Simulation summary

With BEEF-vdW on rescaled rev-vdW-DF2 geometries, we obtain for a layer of atomic O on the Al/Sc-terminated Al3Sc(111) surface (O coverage of 10.3 atoms/nm²) (remark: the same calculation in rev-vdW-DF2 missed its lab check on pure metals; the layer reconstructs the surface, and other reconstructions may be lower) a mean adsorption energy per O atom (O taken from gaseous H2O minus H2, negative if exothermic) of -2.21 eV.

Calculations on a layer of atomic O on the Al-terminated Al3Ta(110) surface (O coverage of 10.0 atoms/nm²) with RPBE on rescaled rev-vdW-DF2 geometries (remark: the same calculation in rev-vdW-DF2 missed its lab check on pure metals; metastable, as a structure with one of the layer's atoms under the surface lies lower) yield a mean adsorption energy per O atom (O taken from gaseous H2O minus H2, negative if exothermic) of -1.19 eV.

With rev-vdW-DF2, we obtain for a layer of atomic O on the Al-terminated γ-TiAl(110) surface (indices of the four-atom cell, 4.4 O atoms/nm²) (remark: this method missed its lab check on pure metals) a mean adsorption energy per O atom (O taken from gaseous H2O minus H2, negative if exothermic) of -1.98 eV.